DFT results

Th5Pd2 (C2/c, No. 15), (201) slab by r2SCAN meta-GGA => surface energy γ 1.18 J m-2
Cd2Zn2TeSe3 (C2, No. 5), (210) slab by r2SCAN meta-GGA => surface energy γ 0.35 J m-2